DFT results

DFT (r2SCAN) predicts that cubic Fe$_{3}$Ni$_{24}$Ge$_{5}$ in #221 has a net magnetic moment μ of 0.60 Bohr magnetons per atom.
r²SCAN+U predicts that monoclinic Mn$_{2}$AlO$_{2}$F$_{3}$ in #8 has a net magnetic moment μ of 0.00 Bohr magnetons per atom.
HSE06 fit to orders gives pyrochlore Ca$_{2}$Os$_{2}$O$_{7}$ (transition: Néel) a Weiss temperature θ from exchange constants fitted to HSE06 spin-configuration energies of -955 K.
In the lab, NiSi (B31 (MnP type), Pnma) shows a density of 5.86 g/cm³. DFT (r2SCAN) predicts that orthorhombic NiSi in #59 has a mass density of 6.37 g/cm3, an energy above the convex hull of competing phases of 61 meV/atom, a cohesive energy of the solid of 5.07 eV atom⁻¹ and a Fermi-level density of states of 0.25 per eV per atom.
DFT (r2SCAN) predicts that orthorhombic W$_{3}$CrPt$_{8}$ in #47 has a mass density of 19.87 g/cm3, an energy above the convex hull of competing phases of 14 meV/atom, a cohesive energy of the solid of 6.42 eV atom⁻¹ and a Fermi-level density of states of 0.59 per eV per atom.
Measurements on MgGeO3 (phase not stated) find a formation enthalpy of -1208.3 kJ/mol, or -2.5046 eV/atom (298 K). DFT (r2SCAN) predicts that MgGeO3 in Cc has an E$_{form}$ of -2.26 eV atom⁻¹.
DFT (r2SCAN) gives tetragonal CaMg$_{3}$Nb$_{5}$ in #129 a mass density of 4.94 g/cm3, an energy above the convex hull of competing phases of 60 meV/atom, a cohesive energy of the solid of 4.36 eV atom⁻¹ and a Fermi-level density of states of 1.03 per eV per atom.
hybrid DFT (HSE06) gives triclinic K$_{3}$Na(SeS)(CO$_{3}$) in #1 a calculated E$_{g}$^dir of 2.92 eV and a bandgap calculated with spin–orbit coupling (SOC) of 2.86 eV.
r²SCAN+rVV10 predicts that triclinic CuAlSn$_{2}$O$_{6}$ in #1 has an E$_{form}$ of -2.04 eV atom⁻¹.
DFT (r2SCAN) gives tetragonal FeRuIrAl in #99 a cell volume per atom of 13.3 Å^3/atom.
In the lab, MoGe2 (β, MoSi2 type, I4/mmm) shows a density of 8.91 g/cm³ (X-ray). r²SCAN+rVV10 predicts that β-MoGe$_{2}$ in #139 (non-spin-polarized) has a mass density of 8.95 g/cm3, a cohesive energy of the solid of 4.85 eV atom⁻¹ and a Fermi-level density of states of 0.113 per eV per atom.
DFT (r2SCAN) gives ScIn3O6 in Pcca an E$_{form}$ of -2.34 eV atom⁻¹.